[r2SCAN+U+rVV10] LiVMoCl6 (P312, trigonal): V/N = 23 Å³/atom